compound & symmetry & case & method & remark & surface formation energy [J/m²] \\
\hline
Ag3PO4 & P-43n & (110) surface, another cut & DFT (r2SCAN) & may be polar & 0.7 \\
HfGe$_7$O$_{16}$(011) surface & P2, monoclinic & - & DFT (r2SCAN) & - & 1.1 \\
MgSiO$_3$ post-perovskite(132) surface & - & - & DFT (r2SCAN) & - & 0.9 \\
Li$_6$TaSb$_{17}$O$_{48}$(11-1) surface & C2/m, monoclinic & - & DFT (r2SCAN) & - & 0.8 \\